Simulation summary

According to r2SCAN+rVV10, a polar o-phase (Pca21) Hf0.5Zr0.5O2 (111) layer between two grounded Pt (111) contacts (abrupt monodomain MFM stack, ordered alloy of 8 cation layers, fcc Pt strained to the ferroelectric's lattice, P with respect to cubic fluorite, layers numbered from tail to head of P) (remark: not checked against measurements; an electrode reconstructed) has a plane-resolved DOS at E = EF in cation plane no. 1 of 0.028 per eV per cation, a plane-resolved DOS at E = EF in cation plane no. 2 of 0.0018 per eV per cation, a plane-resolved DOS at E = EF in cation plane no. 3 of 9.2e-05 per eV per cation, a plane-resolved DOS at E = EF in cation plane no. 4 of 5.4e-06 per eV per cation, a plane-resolved DOS at E = EF in cation plane no. 5 of 6e-06 per eV per cation and a plane-resolved DOS at E = EF in cation plane no. 6 of 0.00012 per eV per cation.